* the reaction Mo((CH3)3CN)2(N(CH3)2)* → Mo((CH3)3CN)(N(CH3)2)* + (CH3)3CN* on Mo(321): RPBE//rev-vdW-DF2 (remark: this method puts whole depositions too far uphill; a ligand is bound by another atom than usual) reaction energy (each species adsorbed separately) -1.18 eV
* reaction C2H4* → 2 CH2* on Si-terminated ZrSi2(021) (axes c < a < b): rev-vdW-DF2 (remark: not checked against measurements) reaction energy (each species adsorbed separately) -0.09 eV
* SiHCl* dissociation to SiCl* + H* at the (111) surface of rhodium: RPBE//rev-vdW-DF2 (remark: not checked against measurements) reaction energy (each species adsorbed separately) -0.83 eV
* cyclo[CH(O)CHCHCHCHCH]* decomposition to C6H6* and adsorbed atomic oxygen on the (111) surface of iridium: optB88-vdW//rev-vdW-DF2 (remark: not checked against measurements) reaction energy (each species adsorbed separately) -0.48 eV